With PBEsol, we obtain for WTi₂VSe₈ [Cmm2, #35] a net magnetic moment of 0.07 μB/atom.
Calculations on GaB₂As₃ [P3m1, #156] with HSE06 yield a calculated band gap of 0.42 eV.